RPBE on r²SCAN geometries predicts that Mo on Si's site in NiSi [Pnma] (remark: not checked against measurements) has a solution energy (against bulk Mo and bulk Si) of 2.71 eV.